We ran DFT (LDA) on orthorhombic Sn6NiCo2Fe3 (Cmmm) (remark: doubtful: it includes the strain energy of another functional's geometry) and found that its alloy formation enthalpy from the P6/mmm parent compounds FeCoSn2 and FeNiSn2 is -1.213 meV/atom.